According to DFT (r2SCAN), the (10-1) surface of Ag4BiIn3(SeO4)8 in C2/m, monoclinic has a surface energy of 0.35 J/m2.

According to r2SCAN+rVV10, the (023) surface of β-LaYbS3 has a surface energy of 0.87 J/m2.